Task: estimate the DFT-r2SCAN result for an O atom (bonded to 1 Ga and 3 Zn; 3.02 Å from the defect) at interstitial H (charge -1; as a hydroxyl; nearest metals Ga at 2.4 Å, Zn at 2.5 Å, Ga at 2.5 Å, Zn at 2.7 Å and Zn at 2.8 Å) in a-InGaZnO4 obtained at a quenching rate of 3 K ps⁻¹ (remark: such values missed their lab check; a learned potential made the glass; it may ionize in a larger cell; metals trap two of the electrons, and in HSE06 such forms are almost never as stable as charge +1; includes a lasting rearrangement of the glass).
Answer: quadrupole coupling C_Q of ¹⁷O -1.77 MHz and field-gradient asymmetry η 0.50